Computed values

| formula | space group | system | functional | remark | result |
|---|---|---|---|---|---|
| isolated neutral Ar–Cs atom pair | - | lowest-energy state found, separate α and β spatial orbitals | scalar-relativistic r2SCAN | - | ⟨S²⟩(R = 0.25 Å) 0.79; ⟨S²⟩(R = 0.3 Å) 4.02; ⟨S²⟩(R = 0.35 Å) 0.75; ⟨S²⟩(R = 0.4 Å) 0.75; ⟨S²⟩(R = 0.45 Å) 0.76; ⟨S²⟩(R = 0.5 Å) 0.76 |
| CH2CH adsorbed on Si-terminated t-MoSi2(112) | - | - | optB88-vdW//rev-vdW-DF2 | the same calculation in rev-vdW-DF2 missed its lab check | reaction energy of formation from gaseous CH4 and gaseous H2 1.66 eV |
| reaction Ru(Me-amd)2(CO)2* → Ru(CH3NC(CH3)NCH2)(Me-amd)(CO)2* + H* on Ru/Si-terminated CsCl-type RuSi(110) | - | Me-amd: N,N'-dimethylacetamidinate | harmonic transition-state theory on rev-vdW-DF2 | this method missed its lab check on barriers; no saddle, and the path may rise further | decadic logarithm of the forward rate coefficient in s⁻¹ at 200 °C 6.7; decadic logarithm of the forward rate coefficient in s⁻¹ at 300 °C 7.7; decadic logarithm of the forward rate coefficient in s⁻¹ at 400 °C 8.4; 300 °C reverse rate constant per site at unit coverages, log10(k/s⁻¹) -3.6; log10 γ at 300 °C, γ = reaction probability per gas-surface collision -3.6 |
| Ag (silver) | Fm-3m | free-standing wire, 0.47 nm across and running along [111],, 7 atoms per period | r2SCAN | - | broken-bond fraction of the ideal bulk-truncated structure (bulk bonds ≤ 3.48 Å) 57 %; fraction of undercoordinated atoms in the ideal bulk-cut structure 100 % |
| bare tungsten(110) | - | reaction Hf(NMe2)4 → Hf(NMe2)3* + NMe2* (Hf(NMe2)4 = tetrakis(dimethylamido)hafnium) at a full inhibitor layer of acetic acid (bound by AcOH → C2H3O2* + ½ H2; 7.4 per nm²), 1.48 nm² supercell | rev-vdW-DF2//r2SCAN+rVV10 | not checked against measurements; from a constrained structure, not a true saddle; the inhibitors move aside, over an unknown barrier | saddle-point energy relative to the isolated reactants 6.14 eV; activation energy from the adsorbed state 6.64 eV; change in transition-state energy on inhibition, inhibited minus uninhibited, most favourable site on each surface 9.14 eV |
| Si (silicon) | Fd-3m | cleavage fracture on (211) planes, cleaved through an atomic plane, its atoms divided between the two surfaces | r2SCAN+rVV10 on r2SCAN geometries | not checked against measurements; this cut was chosen for its relaxed work, and a flat one may break fewer bonds | ideal work of separation W_sep to create two unrelaxed surfaces 4.49 J/m2; maximum traction under rigid separation (estimated at the r2SCAN peak-traction opening) 26.0 GPa |
| isolated neutral Se–Hf atom pair | - | lowest state found, V(r)/(Z_1Z_2e²/4πε_0r) | scalar-relativistic r2SCAN | not checked against measurements; lacks spin-orbit coupling, which matters here | interatomic screening function at 1.6 Å separation 0.000465; interatomic screening function at 1.8 Å separation 1.26e-05; interatomic screening function at 2 Å separation -0.000226; interatomic screening function at 2.2 Å separation -0.000335 |
| amorphous multicomponent oxide with In, Ga and Zn cations in a mole ratio of 1:2:1 | - | O atom (bonded to 2 In and 1 Ga at 1.86 to 2.13 Å) (the lower in coupling of 2 such), quenched, defect-free, sample ID 4 | r2SCAN with semicore states | such values missed their lab check; a learned potential made the glass | ¹⁷O quadrupolar coupling constant C_Q 4.50 MHz |
| 4H-SiC | P63mc | interstitial O, 4H polytype, charge 0, on the C site with 4 Si at 1.88 to 1.90 Å | r2SCAN | - | atoms-in-molecules (AIM) charge of one carbon atom 1.4 Å from the defect's center -1.50 e; atoms-in-molecules (AIM) charge of one silicon atom 1.6 Å from the defect's center 2.85 e; atoms-in-molecules (AIM) charge of one silicon atom 2.0 Å from the defect's center 2.79 e; atoms-in-molecules (AIM) charge of one carbon atom 2.3 Å from the defect's center -2.72 e; q_Bader(Si) averaged over 2 atoms 2.7 Å from the defect center 2.75 e; q_Bader(C) averaged over 2 atoms 2.7 Å from the defect center -2.70 e |
| clean (0001) surface of Co | - | reaction Ru(dmbd)(CO)3 → Ru(dmbd)(CO)2* + CO* (dissociative adsorption; dmbd = 2,3-dimethylbutadiene), 0.84 nm² surface cell | r2SCAN+rVV10 | - | zero-point vibrational contribution to the activation energy out of the adsorbed precursor state -0.01 eV; ΔZPE of the transition state relative to the separated reactants -0.05 eV; zero-point correction to E_ads before reaction -0.04 eV; zero-point energy correction to the reaction energy from the separated reactants to the product -0.04 eV |
| wurtzite GaN alloyed with Y at 50% of the cation sites | - | stress-free, Ga24Y24N48 SQS supercell, one configuration, monodomain | LDA | not checked against measurements | elastic stiffness coefficient c11 (Voigt notation) 191 GPa; elastic stiffness coefficient c12 (Voigt notation) 129 GPa; elastic stiffness coefficient c13 (Voigt notation) 118 GPa; elastic stiffness coefficient c33 (Voigt notation) 164 GPa; elastic stiffness coefficient c44 (Voigt notation) 65 GPa |
| SiO2 on 4H-SiC(0001) and (000-1) | - | C atom (bonded to 4 Si at 1.88 Å; 6.4 Å into the 4H-SiC from the interface at the Si face (0001) of 4H-SiC) in a stack | HSE06 | one small model of the interface | ground-state intrinsic atomic orbital (IAO) charge on the carbon atom -1.06 e |
| reaction of F⁻ with the SiGe oxide cluster model Ge(OH)2F-OSiH3 that breaks the Ge–O bond in aqueous solution | - | 3 additional explicit water molecules, 1 M etchant, associative mechanism | LC-ωPBE-D3(BJ)/SMD//B3LYP-D4 | this method missed its lab check | Gibbs energy ΔG at 25 °C of the third intermediate (an adduct) referenced to infinitely separated reactants 28.0 kJ mol⁻¹; relative Gibbs energy of TS4 (Ge-O bond breaking, 25 °C, separated reactants set to zero) 33.2 kJ mol⁻¹; ΔG of the product complex vs. separated reactants (25 °C) -2.3 kJ mol⁻¹ |
| O vacancy near the interface of orthorhombic HfO2(100) on amorphous SiO2 | - | 0.7 Å into the orthorhombic HfO2 from interface 1, total charge +1, reaction: H in the O vacancy → the vacancy + H on a nearby anion | r2SCAN | one path at one site in one model; not checked against measurements | forward barrier height 3.20 eV; E_a,rev 0.36 eV; energy of reaction (final minus initial state) 2.84 eV |
| reaction cyclo[CH(Si)CHCHCHCH]* → (Cp)* + Si* on Si-terminated TiSi(210) (axes b < c < a) | - | - | rev-vdW-DF2 | not checked against measurements | Δ_rE for separately adsorbed species -0.67 eV |
| substitutional copper (Cu_Ga) with additional hydrogen near the a-Al2O3/a-InGaZnO4 heterointerface | - | within non-crystalline InGaZnO4, 1.9 Å from interface no. 1 | HISS | one site in one model; includes a wider rearrangement of the stack; its depth differs with its charge; not checked against measurements | energy of reaction for passivation, atoms referenced to H2 molecules, Fermi energy at midgap of a-InGaZnO4 (negative = exothermic) -2.42 eV |
| amorphous HfO2 surface with an OH density of 6.7 nm⁻² | - | reaction O-H* + B2H6 → O-B2H5* + H2, 1.19 nm² supercell | r2SCAN+rVV10 | not checked against measurements; one patch of a glass that a learned potential made; other bonds change too | final-state energy with products adsorbed, relative to reactants at infinite separation -0.69 eV; reaction energy from the separated reactants to the separated products -0.60 eV; E_des of the gaseous product 0.09 eV |
| Ge (Fd-3m) doped with 0.463 at.% substitutional Ga (2.0×10²⁰ cm⁻³) | - | neutral dopants in a periodic supercell, undoped r2SCAN lattice parameters, without SOC, CBM taken at L | LAK on r2SCAN geometries | not checked against measurements | valence band maximum relative to the Fermi level in the undoped crystal with the same hole density and a uniform neutralising background 0.150 eV |
| β-Si3N4(0001) slab terminated by 6.0 NH2 and 6.0 NH per square nanometer of surface | - | surface N atom (bonded to 2 H and Si, and to B of the adsorbate; donating an H bond to N; level with the adsorbate-free surface's top heavy atom) beside intact adsorbed BF3, 0.67 nm⁻² coverage | r2SCAN ΔSCF on r2SCAN+rVV10 geometries | its lab check passed, but had no case like this | N 1s XPS peak position on a binding-energy scale zeroed at the adsorbate-free surface's vacuum level and calibrated with one measured line 403.58 eV; N 1s core-level shift with respect to the substrate line 3.16 eV; initial-state N 1s chemical shift referenced to the substrate signal 2.15 eV; core-hole screening contribution to the N 1s BE shift relative to the substrate signal 1.01 eV |
| methylated amorphous SiO2 (a model of SiOCH), with 2.8 Si-CH3 and 1.4 OH per nm² | - | inhibitor layer of methanesulfonic acid (bound by MeSO3H + OH* → CH3SO3* + H2O), 1.45 nm² cell | ωB97M-V//r2SCAN+rVV10 | r2SCAN+rVV10 missed its lab check on layers' densities and losses; another form might fill its gaps; one patch of a glass that a learned potential made; the slab may have a lower form | saturation coverage θ_sat (filled until no sites remain or further molecules gain over 0.5 eV less than the first) 0.7 molecules per nm² |
| gas-phase dissociation HfCp(NMe2)3 → HfCp(NMe2)2 + NMe2 | - | - | ωB97M-V//ωB97X-D3(BJ) | not checked against measurements | bond dissociation energy at 0 K 3.92 eV |
| gas-phase reaction InCl2(OEt) → InCl2(OH) + C2H4 | - | - | transition-state theory on ωB97M(2)//PBE0-D3(BJ) | not checked against measurements | common logarithm of the unimolecular rate coefficient in the high-pressure limit (s⁻¹), 200 °C -14.6; common logarithm of the unimolecular rate coefficient in the high-pressure limit (s⁻¹), 300 °C -9.7; common logarithm of the unimolecular rate coefficient in the high-pressure limit (s⁻¹), 400 °C -6.2 |
| MeCHO adsorbed on bare β-Mo2N(001) | - | coverage 0.69 per nm², intact | vdW-DF2 | the surface is metastable, as it has a lower form | shortest C(adsorbate)-Mo(surface) bond length 2.29 angstrom |
| α-PbO2-type TiO2 with 6 Ge for Ti in 8 formula units | - | one quasi-random cell, stress-free | PBEsol | the same calculation in r2SCAN+rVV10 missed its lab check; these methods wrongly put other TiO2 phases below rutile; the α-PbO2-type cell's phonons weren't tested | energy relative to rutile 22.5 meV per formula unit |
| reaction CH3OH* + O* → CH3O* + OH* on the Mo(321) surface | - | - | optB88-vdW//rev-vdW-DF2 | the same calculation in rev-vdW-DF2 missed its lab check; a lower minimum lies just before the saddle; no saddle was found on the path; the top lies below the separated reactants or products | peak energy of the proposed reaction pathway with respect to the separately adsorbed reactants -0.11 eV |
| AlN(10-10) with adsorbed NH2 (one per top Al) and H (one per top N) | - | reaction N-H* + SiH3(NiPr2) → N-SiH3* + HNiPr2 (first ligand exchange), 0.93 nm² surface cell | r2SCAN+rVV10 | not checked against measurements | reactant adsorption energy (negative if bound) -0.55 eV; reaction energy from separated reactants to separated products -0.22 eV; energy change from the separated reactants to the separated products, at the energetically preferred site found -0.38 eV; pre-desorption reaction energy, from separated reactants to adsorbed products -0.53 eV; desorption energy of the gas-phase product 0.31 eV |
| dissociation of CNH* into NH* and C* on Ni-terminated δ-Ni2Si(100) (lattice parameters b < a < c) | - | - | harmonic transition-state theory on rev-vdW-DF2 | this method missed its lab check on barriers | decadic logarithm of the forward rate coefficient in s⁻¹ at 200 °C -6.4; decadic logarithm of the forward rate coefficient in s⁻¹ at 300 °C -3.1; decadic logarithm of the forward rate coefficient in s⁻¹ at 400 °C -0.7; 300 °C reverse rate constant per site at unit coverages, log10(k/s⁻¹) 4.3 |
| Y-substituted Al0.75Sc0.25N in the layered hexagonal phase, kept flat, with Y at 8.33% cation-site occupancy | - | film constrained in plane to the (0001) net of the wurtzite phase, equibiaxial strain +3%, alloy modeled by one Al32Sc12Y4N48 SQS | r2SCAN+rVV10 | - | cell volume per cation 21.93 Å³; c/a ratio 1.309; σ_∥ (mean in-plane stress, tensile positive) -8.6 GPa |
| aqueous cleavage of the Hf-O bond of Hf(OH)3-OZr(OH)3 (a cluster model of doped or mixed HfO2) by HCl | - | with 3 extra waters treated explicitly, 1 mol L⁻¹ preassembled etchant, metal first coordinates the incoming group | ωB97M-V/SMD//B3LYP-D4 | this method missed its lab check; includes the metal's uptake of water; the metal may hold too few waters; forms with a further bridge, which can be much lower, were left out | electronic energy ΔE of the prereaction complex referenced to the free reactants -183.3 kJ mol⁻¹; TS1 electronic energy relative to the free reactants (Hf-Cl bond forms) -152.1 kJ mol⁻¹; electronic energy of the intermediate (bond intact, new non-water ligand on the metal) relative to separated reactants -201.4 kJ mol⁻¹; second-step (Hf–O bond scission) transition-state electronic energy relative to the reactants at infinite separation -122.2 kJ mol⁻¹; relative electronic energy of the product complex (separated reactants set to zero) -161.0 kJ mol⁻¹ |
| Cl_O defect in a-In-Ga-Zn-O with a cation ratio of In:Ga:Zn = 1:4:1 | - | fourfold oxygen site, bonds of 1.96 and 1.98 Å to Zn, 2.02 Å to Ga and 2.17 Å to In before defect formation | r2SCAN | a learned potential made the glass; not checked against measurements; one site in one model; in a larger cell the conduction band may take its electrons | transition level (+/-) below E_c -0.76 eV |
| parallel bilayer of HfSe2 on GaSe with its upper layer shifted 1/6 of the cell's long diagonal from AbbA AbC stacking | - | sites lettered from the bottom, anions in capitals, strained to a common lattice, AbbA BcA is at 1/3 | r2SCAN+rVV10 | not checked against measurements | total energy with respect to AbbA BcA stacking 45.99 meV per unit cell; interlayer spacing d (between the facing atomic planes) 3.563 angstrom; potential step ΔV (upper minus lower vacuum) -87.1 mV |
| gas-phase dissociative ionization e⁻ + MoCp(allyl) → Mo(allyl)⁺ + Cp + 2 e⁻ | - | - | PBE0-D3(BJ)//ωB97X-D3(BJ) | not checked against measurements; a ground state's spin is unsure | 0 K thermochemical limit for the reaction 10.12 eV |